Computed values

We ran r2SCAN on 15R-SiC (R3m) (+1.6% uniaxial strain along [11-20], other dimensions held) and found that its strain energy is 4.201 meV atom⁻¹ and its uniaxial normal stress (compression negative) is 8.025 GPa.

We ran optB88-vdW on Fe2CoPtNi2 (P4mm) (-1.6% biaxial strain in the (110) plane) and found that its net spin moment is 1.4 μB per atom.

When tetragonal Br2H4MoRb2 (I4/mmm, No. 139) is calculated with PBEsol (remark: without LO-TO splitting), the highest optical phonon frequency at Γ is 1613 cm^-1.

We ran r2SCAN on cubic O6PScSr2 (Fm-3m, No. 225) and found that its mass per unit volume is 5.202 g/cm3, its average distance from each atom to its closest neighbor is 1.959 Å, its lattice constant a is 7.625 Å and its average nearest-neighbor distance at the 6-coordinate P site is 1.730 Å.